Simulation summary

## LaNi$_2$Ag$_3$ (space group P6/mmm), Al$_\text{Ni}$, 1 out of 12
r2SCAN results
remark: doubtful: the result may have an error that comes from the set-up or the analysis
⟨d$_{NN}$⟩ (dopant site, 6-fold coordination): 2.678 Å

## Ba$_5$V$_5$O$_{14}$ (space group P-3m1), Br$_\text{V}$ (site 1 of 3), 1 out of 5
r2SCAN results
⟨d$_{NN}$⟩ (dopant site, 6-fold coordination): 3.568 Å
lattice volume change on a per-atom basis: 23.84 %